Simulation summary

F on O's site next to Sr on Hf's site in monoclinic HfO2 in P21/c (charge -1, on the O site with 3 Hf at 2.04 to 2.14 Å) was studied in r²SCAN (remark: such values missed their lab check, which had only other elements; the frozen core may make Hf's shifts 10 to 20% too large), where its Hf 4f XPS binding energy shift from the pristine host (initial-state approximation, one atom 2.7 Å away from the defect center) equals 0.03 eV, its Hf 4f XPS binding energy shift from the pristine host (initial-state approximation, one atom 3.1 Å away from the defect center) equals 0.08 eV and its Hf 4f XPS binding energy shift from the pristine host (initial-state approximation, one atom 3.4 Å away from the defect center) equals -0.42 eV.